First-principles data

Compound & Symmetry & System & Theory & Remark & Result \\
\hline
wurtzite GaN & P63mc & Cr on Ga's site, charge -1, spin 2, about C3v symmetry, nucleus: Ga with 4 N at 1.89 to 1.96 Å, 3.2 Å from the atom with the most spin, mean of 6 alike & HSE06 & the isotropic part lacks core polarization & isotropic ⁶⁹Ga hyperfine coupling a 14.3 MHz; axial ⁶⁹Ga hyperfine coupling b (A∥ = a + 2b) -0.67 MHz \\
amorphous Si$_2$N$_2$O with 1.7 NH$_2$, 3.4 OH and 3.4 NH per nm², after adsorbing 5.1 HCl per nm² & - & 1.18 nm² cell & r²SCAN+rVV10 & a rebuilt layer, which a real surface needn't reach; from a provisional projection; one patch of a glass that a learned potential made; the starting surface has a lower form & mean ICOHP of the intact back bonds to N, O before the modification (surface Si bonded to 1 Cl of the added atoms) -8.65 eV; mean ICOHP of the intact back bonds to N, O after the modification (surface Si bonded to 1 Cl of the added atoms) -8.55 eV \\
subsurface S interstitial at the Sc-terminated ScSi(010) surface & - & axes c < a < b, 1.7 S atoms/nm², most stable site 2.15 to 4.3 Å deep & RPBE on rescaled rev-vdW-DF2 geometries & the same calculation in rev-vdW-DF2 missed its lab check on pure metals; metastable, as a structure with a displaced host atom lies over 1 eV lower & absorption energy (S taken from gaseous H2S minus H2, negative if exothermic) 0.90 eV; energy relative to S on the surface 2.68 eV \\
atomic hydrogen on the silicon-terminated (112) face of tetragonal WSi$_2$ precovered with bromine at 6.4 atoms/nm² & - & 1.24 nm² cell & rev-vdW-DF2 & the surface itself rearranges; the layer rearranges into a lower form than its reference; the layer has a lower arrangement that the search missed & net Bader charge on the adsorbate -0.29 e; work function change on adsorption 0.00 eV; highest harmonic wavenumber of the adsorbate 1846 cm-1 \\
cubic cobalt monosilicide (CoSi) & P2$_1$3, #198 & freestanding 0.62 nm thick membrane with (110) surface orientation, made, 12 atomic layers, both faces Si-terminated and cut 0.58 Å above the next Co/Si layer, with 3.7 H atoms/nm² adsorbed in an ordered layer on the top face & r2SCAN & not checked against measurements; magnetic here, unlike the bulk, perhaps spuriously & adsorption energy per H atom (against ½ H2, negative if bound, without zero-point energy) -0.18 eV \\
a-Ga-Zn-O (cation ratio Ga:Zn = 1:1) & - & O atom (bonded to 2 Ga and 1 Zn; 3.01 Å from the defect) at an O vacancy holding two H (charge 0; as two H on metals; the missing O was bonded to 2 Ga and 1 Zn; nearest metals Ga at 1.8 Å, Ga at 2.1 Å, Zn at 2.1 Å, Ga at 3.5 Å and Zn at 3.7 Å) & HSE06 on r²SCAN geometries & such values missed their lab check; a learned potential made the glass & quadrupole coupling C_Q of ¹⁷O 6.66 MHz \\
a-SiO$_2$, 1.4 free OH per square nanometre & - & ligand transfer O* + Hacnac → O-H* + acnac* (acnac = 4-iminopent-2-en-2-olate), which hands acnac to a top Si atom (originally bonded to 4 O), 1.45 nm² cell & r²SCAN+rVV10 & another Si also takes a fifth neighbour, which the equation doesn't show; one patch of a glass that a learned potential made; the site is in a strained three-membered ring; the surface is metastable, as it has a lower form & zero-point correction to the activation barrier (from the adsorbed state) -0.03 eV; zero-point correction to the transition-state energy (relative to the separated reactants) 0.03 eV; zero-point correction to the adsorption energy before reaction 0.06 eV; zero-point correction to the reaction energy (from the separated reactants to the product) 0.02 eV \\
breaking of the Si-O bond in a cluster model of SiO$_2$, Si(OSiH$_3$)F$_2$-OSiH$_3$, on reaction with F⁻ in the aqueous phase & - & 1 further explicit water, etchant at 1 mol/L, associative path & r²SCAN-D4/SMD//B3LYP-D4 & this method missed its lab check; with so few waters the separated reactants lie too high, so the etchant seems too reactive & Gibbs energy of the reactant complex relative to the separated reactants (25 °C) 24.4 kJ/mol; Gibbs energy of the first transition state relative to the separated reactants (Si-F forms, 25 °C) 30.1 kJ/mol; Gibbs energy of the first intermediate relative to the separated reactants (adduct, 25 °C) -54.9 kJ/mol; Gibbs energy of the second intermediate relative to the separated reactants (adduct, 25 °C) -26.4 kJ/mol; Gibbs energy of the third transition state relative to the separated reactants (Si-O breaks and H transfer, 25 °C) 22.9 kJ/mol; Gibbs energy of the product complex relative to the separated reactants (25 °C) -47.5 kJ/mol \\
isolated Mn adatom at the B-type step (triangular microfacet) on Au(111) & - & - & r²SCAN+rVV10 & the adatom is metastable, as it's lower once it enters or rearranges the surface & energy at the step's foot relative to the terrace -0.731 eV \\
diffusion of the pair of substitutional P and a vacancy on Al sites along the (211) twin boundary in θ-CuAl2 & - & - & RPBE & not checked against measurements & segregation energy from the same defect in bulk CuAl2 (negative if bound) -0.60 eV \\
HfZrO4 & P-1 & interstitial Co, an ordered alloy & r2SCAN & a lower state may be missing & unpaired electrons (charge +4) 3; unpaired electrons (charge +3) 2; unpaired electrons (charge +2) 1; unpaired electrons (charge 0) 1; unpaired electrons (charge -1) 0.0; local moment on the Co atom (charge +4, in its PAW sphere) 2.09 μB \\
short-circuited RuAl(110)/HfO$_2$(001)/RuAl(110) capacitor with a ferroelectric Pca2_1 film & - & 8 cation planes thick, CsCl-type RuAl strained to fit the film, abrupt single-domain model, polarization counted from cubic fluorite, polarized from bottom to top, with one O moved from the film's outermost layer into the electrode at the bottom interface, one per 79 Å², neutral cell & r²SCAN+rVV10 & this method missed its lab check & energy to move that O into the electrode 2.23 eV \\